First-principles data

* Cu2O3 (Fdd2): r2SCAN elastic constant (C11) 270 GPa, elastic constant (C12) 81.5 GPa, elastic constant (C13) 80.2 GPa, elastic constant (C22) 278 GPa, elastic constant (C23) 126 GPa, elastic constant (C33) 106 GPa